charge-compensated Mg-doped tetragonal Hf0.5Zr0.5O2 (P42/nmc) with Mg on 3.12% of cation sites and vacancies on 1.56% of O sites, epitaxially strained to the (111) plane of the polar phase at -2% biaxial strain, in its own lowest-energy orientation, single Zr16Hf15MgO63 SQS | LDA (remark: the same calculation in r2SCAN+rVV10 missed its lab check; the tetragonal cell is distorted, and is tetragonal only on average) | energy relative to the polar orthorhombic Pca2_1 film: 5.9 meV per formula unit
glassy MgSiO3, reaction Si-O + NH3 → Si-NH2 + H-O of one molecule with one Si-O bond, for cleavage of an individual 1.65 Å Si–O bond chosen for a low-lying transition state, target Si bearing 4 O, departing O shared by 1 Si and 2 Mg at 93° and 113° to that bond | PBE0-D3(BJ) on r²SCAN+rVV10 geometries (remark: barely checked against measurements; a learned potential made the glass; other bonds change too; probably about 0.2 eV too low, to judge by coupled cluster on molecules; the search is unsure in glasses with a metal; the highest of 2 saddles) | transition-state energy relative to the gas-phase molecule and pristine glass: 0.91 eV
GaAs (space group F-43m) doped with S to 1.4×10²¹ cm⁻³ (6.25% substitution of As), periodic charge-neutral doping, pristine r2SCAN lattice constants, SOC not included | HSE06 on r²SCAN geometries (remark: not checked against measurements) | undoped-host L-valley offset EL − Ec: 0.414 eV | doping-induced change in the conduction valley offset EL − Ec: 0.148 eV
bixbyite indium sesquioxide [Ia-3, #206], C_O center, charge +2, C1 symmetry, atom: the defect's C, with 2 O and 2 In as neighbours | r2SCAN | highest local vibrational mode (LVM) frequency with only this atom allowed to move: 1173 cm-1 | single-atom vibrational frequency along the axis of intermediate stiffness with all other atoms frozen: 1037 cm-1 | lowest vibrational wavenumber from the single-atom partial Hessian (all other atoms frozen): 455 cm-1